DFT results

Crystal	System	Method	Result
polar Pca2₁ Hf0.25Zr0.75O2 containing Al on 6.25% of cation sites together with compensating O-site vacancies on 1.56% of O sites	no applied stress, one SQS realization with cell contents Zr23Hf7Al2O63	r2SCAN+rVV10	effective coordination number of Al 4.9; mean bond length of Al 1.894 Å; effective coordination number of Zr 6.5; mean bond length of Zr 2.137 Å; effective coordination number of Hf 6.6; mean bond length of Hf 2.124 Å
layered hexagonal (held flat) AlN with Mg on 25% of the cation sites and Hf on 25% of the cation sites, with the dopants filling whole columns along c	Al24Mg12Hf12N48 cell at its equilibrium lattice parameters	r2SCAN+rVV10	effective coordination number of Al 4.2; mean bond length of Al 1.957 Å; effective coordination number of Mg 4.8; mean bond length of Mg 2.122 Å; effective coordination number of Hf 4.8; mean bond length of Hf 2.092 Å
zincblende AlN with 4.17% of the anion sites occupied by P	Al48P2N46 cell at its equilibrium lattice parameters	r2SCAN+rVV10	effective coordination number of Al 3.9; mean bond length of Al 1.903 Å; effective coordination number of N 4.0; mean bond length of N 1.899 Å; effective coordination number of P 4.0; mean bond length of P 2.197 Å
zincblende Al0.75Sc0.25N with 2.08% of the anion sites occupied by As	no applied stress, one SQS realization with cell contents Al36Sc12N47As	r2SCAN+rVV10	effective coordination number of Al 3.9; mean bond length of Al 1.909 Å; effective coordination number of Sc 4.0; mean bond length of Sc 2.075 Å; effective coordination number of N 3.8; mean bond length of N 1.935 Å
monoclinic (P21/c) Hf0.5Zr0.5O2 with Al on 6.25% of the cation sites and Cl on 3.12% of the anion sites	stress-free, one quasi-random Hf15Zr15Al2O62Cl2 cell	r2SCAN+rVV10	effective coordination number of Al 5.1; mean bond length of Al 1.914 Å; effective coordination number of Hf 6.5; mean bond length of Hf 2.123 Å; effective coordination number of Zr 6.4; mean bond length of Zr 2.136 Å
Al-doped antipolar Pbca ZrO2 (Al on 12.5% of cation sites, compensating vacancies on 3.12% of O sites) with the dopants filling adjacent cation planes normal to the polar-phase b axis one after another	Zr28Al4O62 cell at its equilibrium lattice parameters	r2SCAN+rVV10	effective coordination number of Al 5.1; mean bond length of Al 1.898 Å; effective coordination number of Zr 6.6; mean bond length of Zr 2.139 Å; effective coordination number of O 3.2; mean bond length of O 2.099 Å
(Ca, Zr) co-doped layered hexagonal Al0.75Sc0.25N with 8.33% Ca and 8.33% Zr on the cation sites, layers held flat	no applied stress, one SQS realization with cell contents Al28Sc12Zr4Ca4N48	r2SCAN+rVV10	effective coordination number of Al 4.3; mean bond length of Al 1.981 Å; effective coordination number of Zr 4.7; mean bond length of Zr 2.112 Å; effective coordination number of Sc 4.8; mean bond length of Sc 2.125 Å
Y-substituted AlN in the layered hexagonal phase, kept flat, with Y at 33.3% cation-site occupancy	epitaxially strained to the (0001) plane of the wurtzite phase at 0% biaxial strain, single Al32Y16N48 SQS	r2SCAN+rVV10	effective coordination number of Al 3.4; mean bond length of Al 1.859 Å; effective coordination number of Y 4.2; mean bond length of Y 2.194 Å; effective coordination number of N 2.9; mean bond length of N 1.900 Å
(Mg, Si) co-doped layered hexagonal AlN with 8.33% Mg and 8.33% Si on the cation sites, layers held flat	epitaxially strained to the (0001) plane of the wurtzite phase at -1% biaxial strain, single Al40Mg4Si4N48 SQS	r2SCAN+rVV10	effective coordination number of Al 3.4; mean bond length of Al 1.801 Å; effective coordination number of Mg 3.7; mean bond length of Mg 1.915 Å; effective coordination number of Si 3.4; mean bond length of Si 1.711 Å